rutile TiO$_{2}$, magnesium on the titanium site neighboring a vacancy on the oxygen sublattice, charge -1, spin 1/2, about C1 symmetry, nucleus: Ti with 6 O at 1.92 to 2.00 Å, 3.58 Å from the atom with the most spin, mean of 2 alike by HSE06 (remark: not checked against measurements) → ⁴⁷Ti QCC -14.8 MHz, η 0.48